crystal  symmetry  system  functional  remark  result
polar orthorhombic HfO2  Pca21  In atom occupying a Hf lattice site, Δμ_i = 0 for all elements, relative to the elemental phases  HSE06  a hybrid suits this metal reservoir poorly; not checked against measurements  defect formation energy at mid-gap 6.21 eV; favoured charge state with the Fermi energy at the middle of the band gap -1 e; formation energy at the VBM for charge state +1 7.61 eV; formation energy at the VBM for charge state -1 9.25 eV
bare Mo(110)  -  reaction Hf(OtBu)4 → C16H35HfO4* + H* (by C-H scission; Hf(OtBu)4 = tetrakis(tert-butoxo)hafnium), 1.54 nm² cell, gas at 10 Pa  transition-state theory on r²SCAN+rVV10  this method missed its lab check on sticking probabilities; with estimated vibrations  Arrhenius activation energy referenced to the adsorbed state at 250 °C 0.82 eV; base-10 logarithm of the Arrhenius A factor for reaction from the adsorbed precursor state in s⁻¹ at 250 °C 13.6; base-10 logarithm of the unimolecular rate constant from the adsorbed state in s⁻¹ at 250 °C 5.7; log10 of the back-reaction rate constant in s⁻¹ at 250 °C 0.9; log10 of the reaction probability per surface collision at 250 °C 0.0
a-SiO2 with a surface OH coverage of 4.1 per nm²  -  reaction WF6 → WF5* + F* (opening one of the surface's Si-O bonds), 1.45 nm² periodic slab model  r²SCAN+rVV10  one patch of a glass that a learned potential made; the slab has a lower form  length of the new W-O bond in the product 1.84 Å; length of the new F-Si bond in the product 1.57 Å
gaseous InMe3  -  name: trimethylindium (TMIn)  r²SCAN-D4//ωB97X-D3(BJ)  not checked against measurements  vertical IP 8.68 eV; IP_ad 7.78 eV; adiabatic electron affinity (AEA) 0.34 eV; anion vertical electron detachment energy (VEDE) 1.01 eV